Crystal & Space group & Theory & Result \\
\hline
MnO(PO4) & C2/c & HSE & computed band gap Eg 2.21 eV \\
orthorhombic Ba2GaTiTe5 & Cmc2_1 & r2SCAN+rVV10 shifted to the HSE06 gap & a-axis refractive index at 589 nm 3.13; refractive index nb at 589 nm 3.39; refractive index for 589 nm light polarised parallel to the c-axis 3.29 \\
Pd2AuF8 & C2/m & r²SCAN & net magnetization 0.00 μB per atom \\
Yb4Ge3Si & Pmm2 & r²SCAN & L* (CIELAB colour) 67; CIE a* -3; b* (CIELAB color) -2; C*ab 3 \\
monoclinic Sc7C5 & C2/m & r²SCAN & Bader partial charge averaged over Sc sites 1.64 e; Bader partial charge averaged over C sites -2.29 e \\
TlBF4 & Pnma & r2SCAN with spin–orbit coupling & band gap Eg including spin-orbit coupling (r2SCAN) 5.81 eV \\
monoclinic C7H7NO4S & P2_1/c & r2SCAN+rVV10 & electron effective mass m* 6.60 m_0 \\
HfTi2Ni4As4 & Pm & r²SCAN & Bader partial charge averaged over Hf sites 1.67 e; Bader partial charge averaged over Ti sites 1.44 e; Bader partial charge averaged over Ni sites -0.18 e; Bader partial charge averaged over As sites -0.96 e \\
trigonal ordered Rb0.5K0.5Hg0.5Zn0.5As & P3m1 & r2SCAN+rVV10 & Hg 5d contribution to N(EF) in states per eV per Hg atom 0.011; Zn 3d contribution to N(EF) in states per eV per Zn atom 0.00; As 4s contribution to N(EF) in states per eV per As atom 0.004; As 4p contribution to N(EF) in states per eV per As atom 0.042 \\
monoclinic CeCoPa2O8 & P2/m & r2SCAN+U shifted to the HSE06 gap & optical absorption edge at 1 μm⁻¹ (direct transitions only) 2.94 eV; computed energy difference ΔE (absorption onset minus band gap) 0.01 eV; optical absorption edge at 10 μm⁻¹ (direct transitions only) 3.99 eV; absorption coefficient at 589 nm from direct transitions 0.00 per μm; limiting efficiency of a 0.5-micrometre-thick solar cell based on the direct absorption spectrum 4.5 % \\
NaNi(CO3)2 & R-3 & r2SCAN+U & plasma energy 1.57 eV; vF,rms 2.40 ×10⁵ m/s; electrical resistivity times electron MFP 47.7 ×10⁻¹⁶ Ω m²; lowest plasma frequency ωp 0.12 eV; largest intraband plasma frequency 1.92 eV; resistivity–mean free path product along the best axis 31.8 ×10⁻¹⁶ Ω m² \\
cubic Fe9Rh7 & Pm-3m & r²SCAN & absorption cross section per unit volume of a small sphere in water from 400 to 700 nm 10 μm²/μm³; absorption cross section per unit volume of a small sphere in water from 700 to 1350 nm 5.0 μm²/μm³ \\